DFT results

2H-aluminium nitride, substitutional titanium on the aluminum site adjacent to substitutional zirconium on the aluminum site (Ti_Al–Zr_Al), charge -1, spin 1/2, about Cs symmetry, nucleus: Al with 4 N at 1.87 to 1.88 Å, 2.83 Å from the atom with the most spin, mean of 2 alike / r2SCAN on HSE06 geometries (remark: the ground state is unsure; the isotropic part lacks core polarization) / ²⁷Al isotropic hyperfine coupling constant: 8.71 MHz / ²⁷Al anisotropic hyperfine constant b (A∥ = a + 2b): 1.24 MHz
corundum (aluminium oxide), substitutional chlorine on the oxygen site adjacent to substitutional magnesium on the aluminum site (Cl_O–Mg_Al), charge +1, spin 1/2, about C1 symmetry, nucleus: Al with 5 O at 1.77 to 2.02 Å and 1 Cl at 2.26 Å, 2.02 Å from the atom with the most spin / r2SCAN on HSE06 geometries (remark: this charge is never the stable one; the isotropic part lacks core polarization) / ²⁷Al isotropic hyperfine coupling constant: -9.39 MHz / ²⁷Al anisotropic hyperfine constant b (A∥ = a + 2b): 0.62 MHz